W (110), bare, reaction [CH2O]* + Ru(EtCp)2 → EtCp* + [CH2O]Ru(EtCp)* (Ru(EtCp)2 = bis(ethylcyclopentadienyl)ruthenium) at a full inhibitor layer of trimethoxy(propyl)silane (bound by Si(nPr)(OMe)3 → SiC5H13O2* + CH2O* + ½ H2; 2.0 per nm²), in-plane cell area 1.48 nm², pressure of the gas 10 Pa by transition-state theory on optB88-vdW//r2SCAN+rVV10 (remark: not checked against measurements; from a constrained structure, not a true saddle; with estimated vibrations) → common logarithm of the forward reaction rate coefficient (per second, from the adsorbed state) at 250 °C -40.8